r²SCAN gives thallium interstitial in amorphous Al₂O₃ (charge state +1, averaged over the lowest-energy site in each cell) (remark: a learned potential made the glass) an electrons lost by Tl according to Bader charge analysis of 0.72 e and a total spin moment of the cell of 0.0 μ_B.